DFT results

Cr-Fe-Co compound CrFeCo2 (C2/m) by DFT-PBEsol => Cr–neighbour distance averaged over the 12 closest atoms 2.438 Å, Fe–neighbour distance averaged over the 12 closest atoms 2.431 Å